Task: estimate the PBEsol on HSE06 geometries result for Ta on Hf's site in HfO2 [Pca21] (charge 0, spin 1/2, about C1 symmetry) (remark: the electron may be partly the host's own).
Answer: total net spin on hafnium atoms 0.13 electrons, total net spin on oxygen atoms 0.27 electrons and total net spin on tantalum atoms 0.60 electrons